DFT results

r²SCAN+rVV10 gives a TaNi₃(010)/ZrTe₅(010) stack a work of interfacial separation of 2.32 J/m², a minimum atom–atom distance between film and substrate of 2.50 angstrom and a contact potential difference Φ(film) − Φ(substrate) of -0.0190 eV.
r²SCAN+rVV10 predicts that a β-W(110)/Fe(110) stack has a work of interfacial separation of 5.03 J/m², a minimum atom–atom distance between film and substrate of 2.38 angstrom and a contact potential difference Φ(film) − Φ(substrate) of -0.320 eV.